Computed values

According to r²SCAN, an O atom (bonded to 1 In and 2 Ga at 1.89 to 2.07 Å) in reduced-density amorphous InGaZnO4 (ρ = 5.53 g cm⁻³) (quenched sample no. 6, free of defects) (remark: such values missed their lab check; a learned potential made the glass) has a ¹⁷O C_Q of 6.13 MHz and a η (EFG) of 0.60.

At the LAK on r2SCAN geometries level, an O atom (bonded to 1 In and 3 Zn at 1.90 to 2.12 Å) in amorphous In-Zn-O with In:Zn = 1:5 (quenched sample no. 2, free of defects) (remark: such values missed their lab check; a learned potential made the glass; the sign means little, as η is near 1) shows a ¹⁷O C_Q of -2.37 MHz.

At the r2SCAN with semicore states level, an O atom (bonded to 2 Ga and 1 Zn at 1.84 to 2.02 Å) in amorphous In-Ga-Zn oxide (In:Ga:Zn = 1:3:6) (defect-free, quenched sample 3) (remark: such values missed their lab check; a learned potential made the glass) shows a ¹⁷O C_Q of 5.43 MHz.

At the HSE06 on r2SCAN geometries level, an O atom (bonded to 2 In and 2 Ga; 3.68 Å from the defect) at an O vacancy holding two H (charge +2; as one H on metal and a hydroxyl; the missing O was bonded to 3 In and 1 Ga; nearest metals In at 2.1 Å, Ga at 2.1 Å, In at 2.4 Å, In at 2.6 Å and In at 3.3 Å) in amorphous In-Ga-O with In:Ga = 2:1 (remark: such values missed their lab check; a learned potential made the glass) shows a ¹⁷O C_Q of 3.38 MHz.